Simulation summary

reaction Cu(P(CH3)3)Cp(g) + 17/2 H2O2(g) → Cu(s) + P(CH3)3(g) + CO2(g) + 4 CO(g) + 11 H2O(g); r2SCAN+rVV10//rev-vdW-DF2 (remark: this method missed its lab check, putting depositions too far uphill); electronic reaction energy: -23.33 eV; reaction free energy with each gas at 1 bar (200 °C): -28.90 eV; reaction free energy with each gas at 1 bar (300 °C): -29.97 eV; reaction free energy with each gas at 1 bar (400 °C): -31.01 eV